CuIn$_{2}$LiSe$_{4}$ (space group I-4)
functional: r2SCAN+rVV10
magnetic moment per atom: 0.00 Bohr magnetons per atom

KLaPt4 (space group F-43m)
functional: r2SCAN+rVV10
magnetic moment per atom: 0.00 Bohr magnetons per atom